Calculated properties

Crystal, Case, Functional, Remark, Result
"amorphous HfO2 with an initial OH coverage of 6.7 nm⁻², after substitution of 6.7 OH/nm² by F", "reaction OH(surface) + HF(g) → F(surface) + H2O(g), surface area of 1.20 nm² per cell", RPBE//r2SCAN+rVV10, "not checked against measurements; a rebuilt layer, which a real surface needn't reach; one patch of a glass that a learned potential made", mean energy change of the reaction on going from zero to this coverage -0.47 eV; mean reaction energy between 5.0 nm⁻² and this coverage -0.23 eV
bare W(110) surface, "reaction MoOCl4 → MoOCl3* + Cl* at a full inhibitor layer of acetic acid (bound by AcOH → C2H3O2* + ½ H2; 7.4 per nm²), less one molecule per cell,, 1.48 nm² slab cell, gas phase at 10 Pa", transition-state theory on rev-vdW-DF2//r2SCAN+rVV10, "not checked against measurements; each molecule is taken to wait as the bound ion; the adsorbed precursor is ionized, so this holds only at about one per cell; the inhibitors move aside, over an unknown barrier; the top may be a constrained point on the way into the layer; with estimated vibrations", "Arrhenius parameter E_a for the rate constant from the adsorbed state at 400 °C 1.64 eV; log k (base 10, k in s⁻¹) for the surface reaction from the adsorbed state at 400 °C -0.5; log₁₀ of the forward reaction rate per surface site (s⁻¹) at 400 °C, back reaction ignored -0.5"
InGaZnO4 in a low-density amorphous state at 5.53 g/cm³, "In atom (bonded to 5 O; 3.78 Å from the defect) at an O vacancy (charge +2; the missing O was bonded to 2 Ga and 1 Zn; nearest metals Ga at 1.8 Å, Zn at 2.0 Å, Ga at 2.1 Å, Ga at 3.3 Å and Ga at 3.7 Å)", r2SCAN meta-GGA, "such values missed their lab check, which had only other elements; a learned potential made the glass", C_Q (e²qQ/h) of ¹¹⁵In 333 MHz; EFG asymmetry parameter η 0.24
N solute at the bcc Mo Σ5 (001) twist grain boundary, one impurity atom per 0.99 nm², RPBE, the same calculation in r2SCAN missed its lab check, "segregation energy at the most stable site, relative to an interstitial site in bulk Mo (negative = favorable segregation) -2.43 eV"
single-layer h-BN (no substrate) with Sn_B next to V_N, -, rev-vdW-DF2, the conduction band edge is a weakly bound state; such values missed their lab check, (+1/0) CTL below the CBM 4.73 eV; (0/−1) CTL below the CBM 0.58 eV
zinc blende Ge0.5Si0.5, "point defect Al_Si, ordered cell, defect charge -1, defect density 1e20 cm⁻³, scattering by free carriers not included", PBEsol (partly with r2SCAN force constants) + T-matrix and Boltzmann transport, "the same calculation in r2SCAN missed its lab check on dopants that give free carriers; the change in the bonds probably reaches beyond the atoms calculated; the real, disordered material conducts heat much less well", mean phonon relaxation rate due to defect scattering at 0.5 THz 0.0043 ns⁻¹; mean phonon relaxation rate due to defect scattering at 1 THz 0.075 ns⁻¹; mean phonon relaxation rate due to defect scattering at 1.5 THz 0.51 ns⁻¹; mean phonon relaxation rate due to defect scattering at 2 THz 4.6 ns⁻¹; mean phonon relaxation rate due to defect scattering at 3 THz 42 ns⁻¹; mean phonon relaxation rate due to defect scattering at 4 THz 25 ns⁻¹
R3m InGaZnO4 with 6.25% of the O atoms replaced by H (3.1×10²¹ cm⁻³), "crystal with Ga and Zn in separate layers, periodic array of neutral dopants, site beside 1 Ga and 3 Zn, at the undoped r2SCAN lattice, no spin-orbit coupling", HSE06 on r2SCAN geometries, not checked against measurements, energy shift upon doping of the lowest component of the split valence band maximum -0.942 eV; spectral weight carried by the lowest component of the split valence band maximum 9 %; doping shift ΔE_v of the second-lowest-energy component of the split VB edge -0.251 eV; weight of the second-lowest split VBM level in the spectral function 52 %
short-circuited LaNiO3(001)/HfO2(001)/LaNiO3(001) capacitor with a polar Pca2_1 film and LaO-terminated electrodes, "8 cation planes thick, cubic perovskite LaNiO3 strained to fit the film, abrupt single-domain model, polarization counted from cubic fluorite, at the interface that the polarization points away from", r2SCAN+rVV10, not checked against measurements; the electrode is strained by up to 6.6%; an electrode reconstructed, surface density of contacts between the film's Hf and the electrode's O 3.8 per nm²; length of the shortest contact between hafnium in the film and oxygen in the electrode 2.09 Å; interatomic distance averaged over Hf(film)···O(electrode) contacts 2.09 Å; surface density of contacts between the film's O and the electrode's La 15.3 per nm²; length of the shortest contact between oxygen in the film and lanthanum in the electrode 2.40 Å; interatomic distance averaged over O(film)···La(electrode) contacts 2.44 Å